Calculated properties

non-crystalline In–Ga–Zn oxide with [In]:[Ga]:[Zn] = 3:2:1, In atom (neighbours O at 2.08, 2.13, 2.22, 2.26, 2.27 and 2.58 Å; nearest metal In at 3.17 Å; 2.59 Å from the defect) at interstitial H (charge +1; as a hydroxyl; nearest metals Ga at 2.4 Å, Zn at 2.4 Å, Zn at 2.6 Å, In at 2.6 Å and In at 2.7 Å) by LAK ΔSCF on r2SCAN geometries (remark: not checked against measurements; a learned potential made the glass; without the cell's charged background, about 0.2 eV higher per unit of positive charge) -> core-level In 3d binding-energy shift (relative to its element's mean in the defect-free film) 0.29 eV